According to DFT (PBEsol), NiCoIr2 in #12 (+1.5% uniaxial strain along [100], other dimensions held) has a lowest optical phonon at the zone centre (negative if imaginary) of 102.5 cm⁻¹.
According to DFT (PBEsol), KGaO2 in P63/mmc has a lowest optical phonon at the zone centre (negative if imaginary) of 66.44 cm⁻¹, a mean electronic relative permittivity of 3.771, a long-wavelength refractive index (mean over directions) of 1.942 and a birefringence (extraordinary less ordinary index) of -0.105.
According to DFT (PBEsol), KInC2O6 in R-3 (+1.6% biaxial strain in the (0001) plane) has a lowest optical phonon at the zone centre (negative if imaginary) of 108.1 cm⁻¹, a mean electronic relative permittivity of 2.807, a long-wavelength refractive index (mean over directions) of 1.675 and a birefringence (extraordinary less ordinary index) of -0.269.
At the DFT (PBEsol) level, Al5P3As2 in #160 shows a lowest optical phonon at the zone centre (negative if imaginary) of 54.87 cm⁻¹, a mean electronic relative permittivity of 8.758, a mean lattice thermal conductivity at 300 K of 40.44 W/(m K), a lattice thermal conductivity across the c axis at 300 K of 48.02 W/(m K), a mean lattice thermal conductivity at 300 K with a single isotope of each element of 40.44 W/(m K) and a long-wavelength refractive index (mean over directions) of 2.959.
According to optB88-vdW, Al3BN2P2 in #115 (+2.4% biaxial strain in the (001) plane) has a lowest optical phonon at the zone centre (negative if imaginary) of 181.2 cm⁻¹.
At the rVV10 level, In2Sb2SeSTe4 in P2/m shows a lowest optical phonon at the zone centre (negative if imaginary) of -33.41 cm⁻¹.
According to HSE06 hybrid DFT, MoTiAl2 in P4/mmm (remark: doubtful: differences from other cells or methods may come from unequal k-meshes, smearings or other settings) has a lowest optical phonon at the zone centre (negative if imaginary) of 215.7 cm⁻¹.
According to DFT (PBEsol), Ti2WAl3 in R-3m has a lowest optical phonon at the zone centre (negative if imaginary) of 87.16 cm⁻¹, a resistivity from phonons at 300 K (in the basal plane) of 77.66 μΩ cm, a resistivity from phonons at 300 K (along c) of 29.12 μΩ cm, an electron-phonon coupling constant λ of 0.552 and an electrons' mean free path at 300 K of 3.111 nm.
At the r2SCAN meta-GGA level, CuPt in P4/mmm shows a lowest optical phonon at the zone centre (negative if imaginary) of 164.4 cm⁻¹.
According to PET-OMat-S+D3(BJ) (machine-learned potential), ZnCd2SeTe2 in #119 has a lowest optical phonon at the zone centre (negative if imaginary) of 35.58 cm⁻¹.
According to MACE-MPA-0 (machine-learned potential), ZnCuY2As2O2 in #115 has a lowest optical phonon at the zone centre (negative if imaginary) of 54.85 cm⁻¹.
According to GFN1-xTB (tight binding), Ag4NaBr5 in #139 (+0.8% biaxial strain in the (001) plane) has a lowest optical phonon at the zone centre (negative if imaginary) of 15.48 cm⁻¹.
According to DFT (PBEsol), Ni4Sr3BaSi4 in #107 (+1.5% biaxial strain in the (100) plane) has a lowest optical phonon at the zone centre (negative if imaginary) of 68.53 cm⁻¹.
At the DFT (PBEsol) level, CdSe (cadmium selenide) in #225 (+2.4% biaxial strain in the (110) plane, other dimensions held) shows a lowest optical phonon at the zone centre (negative if imaginary) of 61.35 cm⁻¹.
At the r2SCAN+D3(BJ)-ATM level, HfTi2SiC4 in P3m1 (+1.6% biaxial strain in the (0001) plane, other dimensions held) shows a lowest optical phonon at the zone centre (negative if imaginary) of 81.62 cm⁻¹.
At the PET-OMat-S (machine-learned potential) level, BeBaSbH in #156 shows a lowest optical phonon at the zone centre (negative if imaginary) of 105.3 cm⁻¹.
According to r2SCAN meta-GGA, ZnCuNiMg in #216 (at 2.5 GPa) has a lowest optical phonon at the zone centre (negative if imaginary) of 147.6 cm⁻¹.
According to DFT-LDA, Al3AgNi2 in #65 has a lowest optical phonon at the zone centre (negative if imaginary) of 64.53 cm⁻¹.
According to DFT (PBEsol), ZnCu2Cl4 in #121 has a lowest optical phonon at the zone centre (negative if imaginary) of 58.14 cm⁻¹, a mean electronic relative permittivity of 4.125 and a long-wavelength refractive index (mean over directions) of 2.031.
At the DFT (PBEsol) level, GeSn6C in P3m1 (+2.4% biaxial strain in the (0001) plane) shows a lowest optical phonon at the zone centre (negative if imaginary) of 24.91 cm⁻¹.
According to PET-OMAD-S (machine-learned potential), Al4IrCaSi2 in #123 has a lowest optical phonon at the zone centre (negative if imaginary) of 104.0 cm⁻¹.
According to MACE-MPA-0 (machine-learned potential), Ga2CuAgO4 in #187 has a lowest optical phonon at the zone centre (negative if imaginary) of 47.18 cm⁻¹.
At the r2SCAN+rVV10 level, MoZrSe3Te in #156 (at 1 GPa) shows a lowest optical phonon at the zone centre (negative if imaginary) of 22.50 cm⁻¹.
At the DFT (PBEsol) level, Ga3In4Sb2As5 in #160 shows a lowest optical phonon at the zone centre (negative if imaginary) of 24.85 cm⁻¹, a mean lattice thermal conductivity at 300 K of 12.01 W/(m K), a lattice thermal conductivity across the c axis at 300 K of 13.28 W/(m K), a lattice thermal conductivity along the c axis at 300 K of 9.465 W/(m K) and a mean lattice thermal conductivity at 300 K with a single isotope of each element of 12.08 W/(m K).
At the r2SCAN meta-GGA level, V3Ba2O9 in #4 (+2.25% uniaxial strain along [001]) shows a lowest optical phonon at the zone centre (negative if imaginary) of 48.37 cm⁻¹.
According to GFN1-xTB (tight binding), Ge3C in #115 has a lowest optical phonon at the zone centre (negative if imaginary) of 78.95 cm⁻¹.
At the HSE06 hybrid DFT level, CaMn2As2 in P-3m1 (remark: not the ground state) shows a lowest optical phonon at the zone centre (negative if imaginary) of 94.28 cm⁻¹.
According to r2SCAN meta-GGA, Sr2Se3 in I41md has a lowest optical phonon at the zone centre (negative if imaginary) of 14.93 cm⁻¹.
At the DFT (PBEsol) level, In4PAs2Sb in #115 shows a lowest optical phonon at the zone centre (negative if imaginary) of 36.51 cm⁻¹.
According to DFT (PBEsol), MgCd2O3 in P-3m1 has a lowest optical phonon at the zone centre (negative if imaginary) of 94.24 cm⁻¹, a mean lattice thermal conductivity at 300 K of 5.561 W/(m K), a lattice thermal conductivity across the c axis at 300 K of 5.775 W/(m K), a lattice thermal conductivity along the c axis at 300 K of 5.135 W/(m K) and a mean lattice thermal conductivity at 300 K with a single isotope of each element of 5.645 W/(m K).
According to DFT (PBEsol), SnCd2SiAs4 in #82 has a lowest optical phonon at the zone centre (negative if imaginary) of 42.03 cm⁻¹.
According to MACE-MPA-0 (machine-learned potential), CaMg2Au2 in I4/mmm has a lowest optical phonon at the zone centre (negative if imaginary) of 59.72 cm⁻¹.